DFT results

r2SCAN+rVV10 predicts that C13H11Cl2NO2S (space group P-1) has a bulk modulus K of 12 GPa.
r²SCAN gives Sc5Pd4Au (space group P4/mmm, no. 123) a plasma energy ħω_p of 6.00 eV, a root-mean-square Fermi velocity of 6.27 ×10⁵ m/s, a figure of merit ρ0λ of 8.85 ×10⁻¹⁶ Ω m², a minimum plasma frequency of 5.69 eV, a maximum plasma frequency of 6.16 eV and a best-axis ρλ of 8.46 ×10⁻¹⁶ Ω m².
r2SCAN+rVV10 predicts that W3Te4Se2 (space group P3m1, no. 156) has an energy spacing of the two uppermost valence bands of 0.13 eV.
r²SCAN predicts that Nb5Ru4Si4 (space group I4/m, no. 87) has an absorptive part ε2 of the interband dielectric function averaged from 800 to 2500 nm of 43.
r2SCAN+rVV10 shifted to the HSE06 gap predicts that CsPbTmBr6 (space group P312, no. 149) has a n(0) of 1.83, an electronic part of the relative permittivity (εel) of 3.34, a n(589 nm) of 1.88, a Δn (long-wavelength limit) of 0.040, a Δn at 589 nm of 0.049 and an Abbe number of 22.
r²SCAN predicts that the 119Sn Mössbauer spectrum of Hf2Ni2Sn (space group P42/mnm, no. 136) has a δIS (Sn, rel. to CaSnO3 or SnO2) of 1.48 mm/s, a Sn quadrupole splitting of -0.94 mm/s, a zz component of the Sn electric-field-gradient tensor in its principal axis system of 11.3 ×10²¹ V/m² and a Sn quadrupolar asymmetry parameter ηQ of 0.00.
r²SCAN gives Pd3Sn (space group Pmmn, no. 59) a zz component of the Sn electric-field-gradient tensor in its principal axis system of 2.62 ×10²¹ V/m² and a Sn quadrupolar asymmetry parameter ηQ of 0.54.
HSE06 predicts that K2MoO3(C2O4)·H2O (space group P21/c, no. 14) has a calculated smallest direct gap of 4.49 eV and a calculated electronic band gap Eg with SOC included of 4.43 eV.